Calculated properties

When cubic PtPdNb₆ (No. 200) is calculated with HSE06, the formation energy is -0.37 eV per atom.

We ran WC on tetragonal LaO₂ (No. 136) (remark: doubtful: a missing or small moment may come from starting with too little spin, or none) and found that its formation energy is -2.61 eV per atom.